{"compound": "BiMnO₄", "space_group": "I4₁md, no. 109", "method": "r2SCAN+U", "magnetic moment [μB per atom]": 0.65}
{"compound": "MgO₈P₂SrV", "space_group": "P1̄, no. 2", "method": "r2SCAN+U", "magnetic moment [μB per atom]": 0.00}
{"compound": "LiLuCu2F8", "space_group": "I422", "method": "r2SCAN meta-GGA", "magnetic moment [μB per atom]": 0.00}
{"compound": "CrNa₃Te₆Ti₂", "space_group": "C2/m, no. 12", "method": "r2SCAN+rVV10", "magnetic moment [μB per atom]": 0.42}
{"compound": "MgMnO₆Sb", "space_group": "P3̄1c, no. 163", "method": "r2SCAN+U", "magnetic moment [μB per atom]": 0.22}
{"compound": "Co₉V₂W", "space_group": "R3m, no. 160", "method": "r2SCAN meta-GGA", "magnetic moment [μB per atom]": 0.40}
{"compound": "GeP₂Sc₄", "space_group": "Cmcm, no. 63", "method": "r2SCAN meta-GGA", "magnetic moment [μB per atom]": 0.00}
{"compound": "Br₆MnNaTl", "space_group": "P312, no. 149", "method": "r2SCAN+U+rVV10", "magnetic moment [μB per atom]": 0.00}
{"compound": "CaMnO₆RuSr", "space_group": "P2₁, no. 4", "method": "r2SCAN+U", "magnetic moment [μB per atom]": 0.10}
{"compound": "CoNb₂Pt₉", "space_group": "P4/mmm, no. 123", "method": "r2SCAN meta-GGA", "magnetic moment [μB per atom]": 0.03}
{"compound": "Cu₆O₈Ta", "space_group": "I422, no. 97", "method": "r2SCAN meta-GGA", "magnetic moment [μB per atom]": 0.00}
{"compound": "NiPa₂S₅Sc", "space_group": "Cmc2₁, no. 36", "method": "r2SCAN meta-GGA", "magnetic moment [μB per atom]": 0.03}
{"compound": "As₂N₃Sr₈", "space_group": "C2/m, no. 12", "method": "r2SCAN+rVV10", "magnetic moment [μB per atom]": 0.07}
{"compound": "Ba₂F₁₁Ti₂", "space_group": "P3₂21, no. 154", "method": "r2SCAN+U", "magnetic moment [μB per atom]": 0.07}
{"compound": "MnNiRh4Ga2", "space_group": "P4/mmm", "method": "r2SCAN meta-GGA", "magnetic moment [μB per atom]": 0.87}
{"compound": "Ru₅TaV₆", "space_group": "Immm, no. 71", "method": "r2SCAN meta-GGA", "magnetic moment [μB per atom]": 0.17}
{"compound": "Al₂Ir₂Sc", "space_group": "P4/mbm, no. 127", "method": "r2SCAN meta-GGA", "magnetic moment [μB per atom]": 0.06}
{"compound": "CuFe₂Rh₃", "space_group": "P3̄m1, no. 164", "method": "r2SCAN meta-GGA", "magnetic moment [μB per atom]": 1.57}
{"compound": "FeLiNa₃O₆Zn", "space_group": "C2, no. 5", "method": "r2SCAN+U", "magnetic moment [μB per atom]": 0.00}
{"compound": "ZnPt2O6", "space_group": "P-31m", "method": "r2SCAN meta-GGA", "magnetic moment [μB per atom]": 0.22}
{"compound": "MnMoO4", "space_group": "I-4", "method": "r2SCAN+U+rVV10", "magnetic moment [μB per atom]": 0.00}
{"compound": "CoMg₆NiO₈", "space_group": "P4/mmm, no. 123", "method": "r2SCAN+U", "magnetic moment [μB per atom]": 0.00}
{"compound": "CuLiPaTe₃", "space_group": "Cmcm, no. 63", "method": "r2SCAN+rVV10", "magnetic moment [μB per atom]": 0.00}
{"compound": "CoGaSc", "space_group": "P6₃/mmc, no. 194", "method": "r2SCAN meta-GGA", "magnetic moment [μB per atom]": 0.00}
{"compound": "CrGa₄V₄", "space_group": "I4/mmm, no. 139", "method": "r2SCAN meta-GGA", "magnetic moment [μB per atom]": 0.00}
{"compound": "KLiPuCl6", "space_group": "P-31c", "method": "r2SCAN+U", "magnetic moment [μB per atom]": 0.44}
{"compound": "CNiO₃", "space_group": "R3̄c, no. 167", "method": "r2SCAN+U", "magnetic moment [μB per atom]": 0.00}
{"compound": "BaCl₆Pu", "space_group": "R3̄, no. 148", "method": "r2SCAN+U", "magnetic moment [μB per atom]": 0.50}
{"compound": "FeNbRbTe₃", "space_group": "P2₁/m, no. 11", "method": "r2SCAN+rVV10", "magnetic moment [μB per atom]": 0.33}
{"compound": "H₁₀Ti₄V", "space_group": "I4/m, no. 87", "method": "r2SCAN meta-GGA", "magnetic moment [μB per atom]": 0.17}
{"compound": "KRuIO6", "space_group": "P312", "method": "r2SCAN meta-GGA", "magnetic moment [μB per atom]": 0.22}
{"compound": "Pt₇Rh₅", "space_group": "P1̄, no. 2", "method": "r2SCAN meta-GGA", "magnetic moment [μB per atom]": 0.51}